Task: estimate the rev-vdW-DF2 result for the reaction ZrI3* → ZrI2* + I* on Si-terminated ZrSi2(021) (axes c < a < b).
Answer: d(Zr–I) at the transition state for the bond being cleaved 3.53 Å, imaginary frequency of the transition state (magnitude, rigid slab) 52 cm-1, q_Bader(ads) at the TS -0.02 e and ZPE correction to Ea,fwd -0.01 eV